Crystal; Symmetry; Theory; Volume [Å³ per atom]
AgScS2; P-421m; r²SCAN+rVV10; 19